{"formula": "rhombohedral ordered Sr1.5Ca0.5Pt3Cu", "sg": "R3m, no. 160", "xc": "r²SCAN+SOC", "remark": "doubtful: it includes the strain energy of another functional's geometry", "formation enthalpy [eV per atom]": -0.77}
{"formula": "ZrSn3Te7Se", "sg": "Pm", "xc": "rev-vdW-DF2", "remark": "doubtful: it includes the strain energy of another functional's geometry", "formation enthalpy [eV per atom]": -0.30}
{"formula": "cubic NaAg3SiSe4", "sg": "P-43m, no. 215", "xc": "PBEsol", "formation enthalpy [eV per atom]": -0.24}
{"formula": "hexagonal Ta3C2As", "sg": "P63/mmc, no. 194", "xc": "r²SCAN+D3(BJ)", "formation enthalpy [eV per atom]": -0.67}